DFT results

tetragonal CaY$_{5}$Al$_{4}$ (space group P4/mmm); r²SCAN; avg. Bader charge (Ca) 1.08 e; avg. Bader charge (Y) 0.98 e; avg. Bader charge (Al) -1.50 e
tetragonal Rb$_{2}$PaI$_{2}$Cl$_{4}$ (space group I4/mmm); r2SCAN+rVV10; avg. Bader charge (Rb) 0.88 e; avg. Bader charge (Pa) 2.34 e; avg. Bader charge (I) -0.63 e; avg. Bader charge (Cl) -0.71 e
tetragonal Ti$_{2}$Ni$_{2}$Ga (space group P4$_{2}$/mnm); r²SCAN; avg. Bader charge (Ti) 1.38 e; avg. Bader charge (Ni) -1.17 e; avg. Bader charge (Ga) -0.42 e
monoclinic Na$_{2}$CePaS$_{4}$ (space group P2/m); r²SCAN; avg. Bader charge (Na) 0.87 e; avg. Bader charge (Ce) 1.80 e; avg. Bader charge (Pa) 2.04 e; avg. Bader charge (S) -1.39 e